When AlMe2Cl adsorbed on α-quartz SiO2(10-10) with 7.6 vicinal silanols per nm² (non-dissociative adsorption, θ = 0.76 nm⁻²) is calculated with r2SCAN+rVV10, the net QTAIM charge of the adsorbate is 0.07 e and the vacuum level shift upon adsorption is 0.35 eV. When a defect pair of a carbon-on-oxygen substitution and a nitrogen-on-oxygen substitution in monoclinic hafnium(IV) oxide (O site (3 × Hf, 2.04–2.14 Å), q = +1) is calculated with r2SCAN meta-GGA, the net Bader charge of one hafnium atom located 2.0 Å from the centre of the defect is 2.47 e, the mean Bader charge per atom for 2 O atoms lying 2.6 Å from the defect center is -1.33 e, the net Bader charge of one hafnium atom located 2.6 Å from the centre of the defect is 2.56 e, the net Bader charge of one hafnium atom located 2.7 Å from the centre of the defect is 2.61 e, the net Bader charge of one oxygen atom located 2.8 Å from the centre of the defect is -1.26 e and the mean Bader charge per atom for 2 O atoms lying 2.9 Å from the defect center is -1.35 e. When an O atom (bonded to 1 In, 1 Ga and 1 Zn; 3.66 Å from the defect) at an O vacancy (charge 0; the missing O was bonded to 1 Ga and 2 Zn; nearest metals Ga at 1.4 Å, Zn at 1.8 Å, Ga at 2.9 Å, Zn at 3.1 Å and Ga at 3.8 Å) in low-density a-InGaZnO4 (ρ = 5.53 g/cm³) is calculated with r2SCAN meta-GGA (remark: not checked against measurements; a learned potential made the glass; with the core hole its sign may differ), the initial-state chemical shift of the O 1s binding energy from its mean in the defect-free film is -0.35 eV and the initial-state O 1s core-level binding energy shift relative to the same atom in the defect-free structure is 0.19 eV. When the reaction [C4H10O3Si]H* + Ru(EtCp)2 → [C4H10O3Si]Ru(EtCp)* + EtCpH (Ru(EtCp)2 = bis(ethylcyclopentadienyl)ruthenium) at a full inhibitor layer of butyltrihydroxysilane (bound by Si(nBu)(OH)3 → SiC4H11O3* + ½ H2; 5.6 per nm²) on clean TiN(100) (1.78 nm² periodic slab, gas held at 10 Pa) is calculated with transition-state theory on optB88-vdW//r2SCAN+rVV10 (remark: not checked against measurements; from a constrained structure, not a true saddle; its electronic state is in doubt; the final products' energy is unknown; with estimated vibrations), the log10 of the net turnover frequency in s⁻¹ at 150 °C, neglecting competing reactions is -97.2, the log10 of the net turnover frequency in s⁻¹ at 250 °C, neglecting competing reactions is -78.8 and the log10 of the net turnover frequency in s⁻¹ at 350 °C, neglecting competing reactions is -66.3. We ran DD-RSH-CAM on an erbium-on-zirconium substitution in zircon-type ZrSiO4 (remark: a lower state may be missing; the carriers may be the host's own; a charge may not be stable; a further charge may be stable; this method missed its lab check) and found that its highest stable charge state is 1 e. We ran r2SCAN meta-GGA on the impurity-diffusion jump of one niobium atom into a neighboring tungsten vacancy in W (wolfram) (space group Im-3m) (2.74 Å hop along (0.5, 0.5, 0.5) in fractional coordinates) (remark: not checked against measurements) and found that its activation barrier for the jump is 1.56 eV. When substitutional defect Pd_W in an unsupported 2H-WSe2 sheet one monolayer thick is calculated with rev-vdW-DF2, the stable charge state at midgap Fermi level is 0.00 e. We ran DD-r2SCAN on oxygen at a substitutional site in diamond (carbon) (ground-state configuration in each charge state) (remark: the spin is unsure) and found that its V_rel (q = 0) is 4.2 Å3, its lowest (most negative or least positive) strain derivative of the formation energy among defect orientations, (001) biaxial tension, q = 0 is -279 meV/%, its biaxial strain coefficient of the defect formation energy ((001) plane, tensile positive), highest value over all orientations, charge state 0 is -103 meV/%, its strain sensitivity of the defect formation energy under [110] uniaxial tensile stress, signed minimum over orientations (q = 0) is -158 meV/% and its maximum ∂E_form/∂ε over orientations, uniaxial tension along [110] with lateral relaxation, charge state 0 is 57 meV/%. We ran rev-vdW-DF2 on CH3C(O)2CHC(CH3)O on Rh(111) and found that its shortest C–Rh bond length between adsorbate and surface is 2.13 Å, its shortest O–Rh bond length between adsorbate and surface is 1.95 Å, its longest C-C bond length in the adsorbate is 1.54 Å and its longest C-O bond length in the adsorbate is 1.42 Å. We ran r2SCAN meta-GGA on a defect pair of silicon on the carbon site and the hydrogen interstitial in 4H-carborundum (4H polytype, charge +1, Cs symmetry, local vibrational mode: the highest of 3, mainly a stretch of Si-H) and found that its Δω_harm (H→D at the defect) is -612.2 cm⁻¹, its harmonic isotopic frequency ratio ω_H/ω_D (D substituted for the H atom of the defect) is 1.389 and its harmonic frequency shift on substituting ³⁰Si for ²⁸Si at a neighboring site 1.48 Å from the defect H atom is -2.3 cm⁻¹. We ran PBEsol (partly with r2SCAN force constants) + T-matrix and Boltzmann transport on Se on O's site in wurtzite ZnO (space group P63mc) (neutral, 1e20 defects/cm³, 300 K, relaxation-time approximation) (remark: the same calculation in r2SCAN missed its lab check) and found that its upper cutoff frequency for 50% of the cumulative phonon thermal conductivity is 2.1 THz and its Λ_ph at 50% cumulative κ_ph is 72 nm. We ran transition-state theory on rev-vdW-DF2//r2SCAN+rVV10 on the reaction O-H* + MoO2Cl2 → O-MoO2Cl* + HCl at a full inhibitor layer of acetic acid (bound by AcOH + OH* → C2H3O2* + H2O; 4.1 per nm²), less one molecule per cell, on a-TiO2 (4.1 OH/nm²) (1.46 nm² periodic slab, gas held at 10 Pa) (remark: not checked against measurements; one patch of a glass that a learned potential made; with estimated vibrations) and found that its log10 of the net turnover frequency in s⁻¹ at 250 °C, neglecting competing reactions is 0.8, its log10 of the net turnover frequency in s⁻¹ at 400 °C, neglecting competing reactions is 0.5 and its log10 of the net turnover frequency in s⁻¹ at 550 °C, neglecting competing reactions is 0.3. We ran rev-vdW-DF2 on the surface reaction MoCl4(ads) + BH2(ads) → MoCl3(ads) + BH2Cl(ads) on Mo(110) (remark: this method puts whole depositions too far uphill) and found that its reaction energy with each species adsorbed separately is 1.15 eV. We ran r2SCAN+rVV10 on C2H6 on clean Ir(111) (non-dissociative adsorption, θ = 0.98 nm⁻²) and found that its shortest bond from adsorbate H to surface Ir is 2.40 Å, its largest adsorption-induced change in C-H bond length is 0.015 Å and its largest Δr(C–C) upon adsorption is -0.008 Å. When Cu on Ga's site in β-Ga2O3 (space group C2/m) (charge -1, spin 1/2, on the Ga site with 6 O at a mean 2.00 Å, about C1 symmetry, nucleus: Ga with 4 O at 1.82 to 1.88 Å, 3.32 Å from the atom with the most spin, mean of 2 alike) is calculated with DD-PBE0 on HSE06 geometries (remark: the isotropic part lacks core polarization), the ⁶⁹Ga isotropic hyperfine coupling is 12.0 MHz and the axial hyperfine coupling constant b of ⁶⁹Ga (with A∥ = a + 2b) is 1.50 MHz. When the initial uptake of Hf(NO3)4 after the inhibitor acetylacetone (enol) (100 Pa; a layer with a one-molecule gap in each cell wherever it stays) on clean Cu(111) vs. amorphous SiO2 with 4.1 OH/nm² (p_precursor = 10 Pa) is calculated with transition-state theory on r2SCAN+rVV10 (no better than guessing on published processes) (remark: this method missed its lab check on sticking probabilities; first steps on ideal surfaces, not a film's selectivity; one patch of a glass that a learned potential made; the slab has a lower form; this approach missed its lab check on selectivity; uptake on Cu(111) may be too high), the log10 of the uptake rate ratio of Cu(111) to SiO2 at 250 °C is 2.6 and the log10 of the uptake rate ratio of Cu(111) to SiO2 at 350 °C is 3.2. We ran B3LYP-D4/C-PCM on the first transition state (TS1) along the pathway by which HF breaks the Sn–O bond of Sn(OH)3-OSn(OH)3 (a cluster representing SnO2) in water (no further explicit waters, etchant at 1 mol/L, a path on which the metal first binds the new group; at this point: Sn-F forms and H transfer) and found that its Sn–O distance to the leaving group is 1.977 Å, its imaginary-mode frequency ν_i (magnitude) is 45 cm⁻¹, its length of the partially formed Sn-F bond is 2.741 Å and its forming bond–leaving group bond angle is 85 deg. When the gas-phase ion-pair dissociation e⁻ + WO2I → WOI⁺ + O⁻ + e⁻ is calculated with CCSD(T)//ωB97X-D3(BJ) (remark: not checked against measurements; some of this molecule's thresholds have a large triples correction), the 0 K thermochemical limit for the reaction is 13.88 eV. We ran HSE06 ΔSCF on r2SCAN geometries on silicon on the hafnium site in zircon-type hafnium(IV) silicate (charge -2, atom: O with 1 Si at 1.59 Å and 1 Hf at 2.06 Å, 2.6 Å from the defect) (remark: such values missed their lab check) and found that its binding-energy shift of the O 1s photoemission peak from its position in the defect-free material is -1.88 eV. When wurtzite AlN doped with La (8.33% of all cation sites), with the dopants restricted to alternating c-planes (Al44La4N48 supercell, zero stress) is calculated with HSE06 hybrid DFT, the longitudinal acoustic velocity along c (open circuit) is 10.01 km/s. We ran RPBE//r2SCAN+rVV10 on the removal of one surface atom as Ni(g) on clean NiAl(110) surface after uptake of 8.7 H atoms/nm² (0.92 nm^2 surface supercell) (remark: not checked against measurements; an upper bound) and found that its energy of removal at the most favourable site found, using surface ligands where any are needed is 4.76 eV. When an extra F atom in amorphous Ti35Si22N43 (in one cell, at the most stable site, with nearby atoms Ti 1.99, Ti 2.10, N 2.69 Å away, without zero-point energy) is calculated with PBEsol on rescaled r2SCAN geometries (remark: not checked against measurements; a learned potential made the glass), the solution energy E_s per dissolved atom at the energetically preferred site, from F2 gas is -4.33 eV. We ran ωB97M-V//ωB97X-D3(BJ) on gaseous InCl(OH)2 (name: chlorodihydroxoindium) and found that its O 2p contribution to the orbital from which the electron is removed in vertical ionisation is 98 % and its √⟨r²⟩ of the orbital emptied upon vertical ionization is 1.9 Å. We ran HSE06 hybrid DFT on N substitutional at the S site of freestanding single-layer 1T-HfS2 (remark: a carrier spreads over the cell; such sites, shapes and spins missed their lab check) and found that its total magnetic moment (spin only) in charge state 0 is 1 μB, its nearest-neighbour N–Hf distance in charge state 0 is 2.04 Å and its Q_B(N) at q = 0 is -1.65 e.